Relaxed structures from a DFT study of atomic I adsorbed on Al/Cu-terminated θ-CuAl2(101)

They can include metastable forms and reference structures, such as a clean host or a free molecule. Learned potentials proposed many of the starting structures, and made any amorphous part.

A slab (Al48Cu24I), relaxed in rev-vdW-DF2 with the first 30 atoms held:
73
Lattice="12.0884 0 0 -3.0221 11.6434 0 0 0 22.5" pbc="T T F"
Al 3.979 2.763 6
Al 10.023 2.763 6
Al 0.957 6.644 6
Al 7.001 6.644 6
Al -2.065 10.525 6
Al 3.979 10.525 6
Cu 0 1.254 6.348
Cu 6.044 1.254 6.348
Cu 3.022 5.135 6.348
Cu 9.066 5.135 6.348
Cu 0 9.016 6.348
Cu 6.044 9.016 6.348
Al 0.957 3.626 6.696
Al 7.001 3.626 6.696
Al 3.979 7.507 6.696
Al 10.023 7.507 6.696
Al 0.957 11.388 6.696
Al 7.001 11.388 6.696
Al 2.065 1.235 7.896
Al 8.11 1.235 7.896
Al -0.957 5.116 7.896
Al 5.088 5.116 7.896
Al 2.065 8.997 7.896
Al 8.11 8.997 7.896
Cu 3.022 3.607 8.244
Cu 9.066 3.607 8.244
Cu 0 7.488 8.244
Cu 6.044 7.488 8.244
Cu 3.022 11.369 8.244
Cu 9.066 11.369 8.244
Al 5.069 2.08 8.592
Al 11.125 2.1 8.588
Al 2.049 5.956 8.591
Al 8.108 5.971 8.594
Al -1 9.836 8.59
Al 5.076 9.836 8.61
Al 7.01 3.57 9.749
Al 0.96 11.32 9.748
Al 6.992 11.378 9.692
Al 0.978 3.563 9.763
Al 3.987 7.439 9.759
Al 10.04 7.45 9.793
Cu 3.007 2.036 10.143
Cu 9.049 2.056 10.132
Cu -0.008 5.912 10.143
Cu 6.031 5.924 10.145
Cu 3.008 9.803 10.145
Cu 9.027 9.812 10.198
Al 0.947 0.49 10.52
Al 6.99 0.514 10.491
Al 3.979 4.376 10.507
Al 10.06 4.354 10.483
Al 0.984 8.232 10.506
Al 7.02 8.251 10.516
Al 8.085 5.833 11.611
Al -0.954 9.771 11.57
Al 5.034 2.002 11.66
Al 11.059 1.968 11.689
Al 2.017 5.87 11.659
Al 5.037 9.775 11.665
Cu 3.055 0.423 12.03
Cu 9.021 0.467 12.004
Cu 0.038 4.268 12.033
Cu 6.056 4.312 12.029
Cu 3.049 8.187 12.034
Cu 9.132 8.138 12.084
Al 7.686 10.433 12.25
Al 7.702 2.546 12.346
Al 4.681 6.395 12.347
Al 1.683 10.287 12.346
Al 1.66 2.485 12.352
Al -1.341 6.306 12.359
I 8.519 9.308 14.481

A slab (Al48Cu24I), relaxed in rev-vdW-DF2 with the first 30 atoms held:
73
Lattice="12.0884 0 0 -3.0221 11.6434 0 0 0 22.5" pbc="T T F"
Al 3.979 2.763 6
Al 10.023 2.763 6
Al 0.957 6.644 6
Al 7.001 6.644 6
Al -2.065 10.525 6
Al 3.979 10.525 6
Cu 0 1.254 6.348
Cu 6.044 1.254 6.348
Cu 3.022 5.135 6.348
Cu 9.066 5.135 6.348
Cu 0 9.016 6.348
Cu 6.044 9.016 6.348
Al 0.957 3.626 6.696
Al 7.001 3.626 6.696
Al 3.979 7.507 6.696
Al 10.023 7.507 6.696
Al 0.957 11.388 6.696
Al 7.001 11.388 6.696
Al 2.065 1.235 7.896
Al 8.11 1.235 7.896
Al -0.957 5.116 7.896
Al 5.088 5.116 7.896
Al 2.065 8.997 7.896
Al 8.11 8.997 7.896
Cu 3.022 3.607 8.244
Cu 9.066 3.607 8.244
Cu 0 7.488 8.244
Cu 6.044 7.488 8.244
Cu 3.022 11.369 8.244
Cu 9.066 11.369 8.244
Al 5.055 2.068 8.576
Al 11.111 2.087 8.586
Al 2.082 5.981 8.617
Al 8.083 5.958 8.591
Al -0.986 9.845 8.575
Al 5.066 9.853 8.564
Al 7.011 3.549 9.732
Al 10.03 7.446 9.749
Al 0.95 11.32 9.74
Al 7.013 11.339 9.736
Al 0.969 3.564 9.755
Al 4.014 7.486 9.799
Cu 2.996 2.02 10.145
Cu 9.052 2.044 10.14
Cu -0.022 5.923 10.137
Cu 9.051 9.802 10.146
Cu 6.031 5.919 10.164
Cu 3.004 9.816 10.172
Al 0.944 0.496 10.502
Al 7.003 0.513 10.493
Al 4.003 4.287 10.478
Al 10.022 4.375 10.502
Al 7.014 8.244 10.514
Al 0.954 8.266 10.516
Al 5.105 9.828 11.522
Al 2.001 5.852 11.592
Al -1.008 9.764 11.647
Al 5.029 1.946 11.668
Al 11.079 2.003 11.657
Al 8.059 5.858 11.665
Cu 2.998 0.431 12.039
Cu 9.104 0.44 12.024
Cu 6.075 4.239 11.989
Cu 0.008 4.301 12.023
Cu 9.086 8.177 12.024
Cu 3.006 8.213 12.065
Al 4.629 6.243 12.232
Al 1.644 2.515 12.346
Al 7.715 2.499 12.348
Al -1.37 6.382 12.339
Al 1.638 10.342 12.316
Al 7.721 10.29 12.329
I 4.47 7.802 14.38
